Simulation summary

La₄Au₃Ag (space group No. 6), barium on the lanthanum site (site 4 of 4), 1 out of 16
functional: HSE06
substitution energy: 0.62 eV

AgGa₂Se₄ (space group No. 82), germanium on the gallium site (site 1 of 2), 1 out of 10
functional: PET-OMat-S (machine-learned potential)
substitution energy: 0.07 eV